With DFT-r2SCAN, we obtain for Zn3Al2Se6 (space group R3) a maximum longitudinal piezoelectric stress coefficient of 0.11 C/m², a longitudinal d<sub>max</sub> of 2.0 pC/N, a highest shear-mode piezoelectric charge coefficient of 3.4 pC/N, a magnitude of the hydrostatic piezoelectric coefficient d<sub>h</sub> of 1.4 pC/N, a highest longitudinal piezoelectric coefficient g of 25.8 mV m/N and a largest electromechanical coupling k_t² of 0.2 %. Calculations on La<sub>3</sub>Au<sub>3</sub>Bi<sub>4</sub> (space group I-43d) with r2SCAN+rVV10 and r2SCAN yield a maximum longitudinal piezoelectric stress coefficient of 0.45 C/m², a longitudinal d<sub>max</sub> of 5.5 pC/N, a highest shear-mode piezoelectric charge coefficient of 9.5 pC/N, a magnitude of the hydrostatic piezoelectric coefficient d<sub>h</sub> of 0.0 pC/N, a highest longitudinal piezoelectric coefficient g of 18.1 mV m/N and a largest electromechanical coupling k_t² of 0.5 %. With DFT-r2SCAN, we obtain for monoclinic Cu<sub>2</sub>SiS<sub>3</sub> a maximum longitudinal piezoelectric stress coefficient of 0.20 C/m², a longitudinal d<sub>max</sub> of 1.3 pC/N, a highest shear-mode piezoelectric charge coefficient of 1.8 pC/N, a magnitude of the hydrostatic piezoelectric coefficient d<sub>h</sub> of 1.7 pC/N, a highest longitudinal piezoelectric coefficient g of 15.5 mV m/N and a largest electromechanical coupling k_t² of 0.2 %. With DFT-r2SCAN, we obtain for BiMgO<sub>2</sub>F (space group P4mm) a maximum longitudinal piezoelectric stress coefficient of 1.19 C/m², a longitudinal d<sub>max</sub> of 26.8 pC/N, a highest shear-mode piezoelectric charge coefficient of 50.8 pC/N, a magnitude of the hydrostatic piezoelectric coefficient d<sub>h</sub> of 18.5 pC/N, a highest longitudinal piezoelectric coefficient g of 372 mV m/N and a largest electromechanical coupling k_t² of 31.5 %. With r2SCAN+rVV10 and r2SCAN, we obtain for WMoSe<sub>3</sub>S (space group P-6m2) a maximum longitudinal piezoelectric stress coefficient of 0.09 C/m², a longitudinal d<sub>max</sub> of 0.5 pC/N, a highest shear-mode piezoelectric charge coefficient of 1.1 pC/N, a magnitude of the hydrostatic piezoelectric coefficient d<sub>h</sub> of 0.0 pC/N, a highest longitudinal piezoelectric coefficient g of 4.0 mV m/N and a largest electromechanical coupling k_t² of 0.0 %. Calculations on C3H4KN7O (space group P21) with r2SCAN+rVV10 and r2SCAN yield a maximum longitudinal piezoelectric stress coefficient of 0.24 C/m², a longitudinal d<sub>max</sub> of 3.6 pC/N, a highest shear-mode piezoelectric charge coefficient of 7.8 pC/N, a magnitude of the hydrostatic piezoelectric coefficient d<sub>h</sub> of 3.4 pC/N, a highest longitudinal piezoelectric coefficient g of 83.6 mV m/N and a largest electromechanical coupling k_t² of 2.2 %. With r2SCAN+rVV10 and r2SCAN, we obtain for MgCdTe<sub>2</sub> (space group Pm) a maximum longitudinal piezoelectric stress coefficient of 0.05 C/m², a longitudinal d<sub>max</sub> of 2.0 pC/N, a highest shear-mode piezoelectric charge coefficient of 4.5 pC/N, a magnitude of the hydrostatic piezoelectric coefficient d<sub>h</sub> of 0.9 pC/N, a highest longitudinal piezoelectric coefficient g of 30.0 mV m/N and a largest electromechanical coupling k_t² of 0.1 %. With DFT-r2SCAN, we obtain for Y<sub>2</sub>AgBiO<sub>6</sub> (space group R3) a maximum longitudinal piezoelectric stress coefficient of 1.46 C/m², a longitudinal d<sub>max</sub> of 13.3 pC/N, a highest shear-mode piezoelectric charge coefficient of 11.1 pC/N, a magnitude of the hydrostatic piezoelectric coefficient d<sub>h</sub> of 13.4 pC/N, a highest longitudinal piezoelectric coefficient g of 78.8 mV m/N and a largest electromechanical coupling k_t² of 11.5 %. Calculations on Ga<sub>3</sub>AlSe<sub>4</sub> (space group P6<sub>3</sub>mc) with r2SCAN+rVV10 and r2SCAN yield a maximum longitudinal piezoelectric stress coefficient of 0.07 C/m², a longitudinal d<sub>max</sub> of 2.2 pC/N, a highest shear-mode piezoelectric charge coefficient of 2.0 pC/N, a magnitude of the hydrostatic piezoelectric coefficient d<sub>h</sub> of 1.5 pC/N, a highest longitudinal piezoelectric coefficient g of 43.4 mV m/N and a largest electromechanical coupling k_t² of 0.3 %. With DFT-r2SCAN, we obtain for Ca4HoO(BO3)3 (space group Cm) a maximum longitudinal piezoelectric stress coefficient of 0.84 C/m², a longitudinal d<sub>max</sub> of 6.8 pC/N, a highest shear-mode piezoelectric charge coefficient of 12.1 pC/N, a magnitude of the hydrostatic piezoelectric coefficient d<sub>h</sub> of 2.5 pC/N, a highest longitudinal piezoelectric coefficient g of 66.5 mV m/N and a largest electromechanical coupling k_t² of 3.8 %. With DFT-r2SCAN, we obtain for ZnBeSe<sub>2</sub> (space group P-4m2) a maximum longitudinal piezoelectric stress coefficient of 0.12 C/m², a longitudinal d<sub>max</sub> of 1.1 pC/N, a highest shear-mode piezoelectric charge coefficient of 2.2 pC/N, a magnitude of the hydrostatic piezoelectric coefficient d<sub>h</sub> of 0.0 pC/N, a highest longitudinal piezoelectric coefficient g of 15.0 mV m/N and a largest electromechanical coupling k_t² of 0.1 %. With DFT-r2SCAN, we obtain for mullite-type Al<sub>5</sub>O<sub>6</sub>(BO<sub>3</sub>) a maximum longitudinal piezoelectric stress coefficient of 0.13 C/m², a longitudinal d<sub>max</sub> of 0.9 pC/N, a highest shear-mode piezoelectric charge coefficient of 1.7 pC/N, a magnitude of the hydrostatic piezoelectric coefficient d<sub>h</sub> of 0.0 pC/N, a highest longitudinal piezoelectric coefficient g of 14.5 mV m/N and a largest electromechanical coupling k_t² of 0.1 %.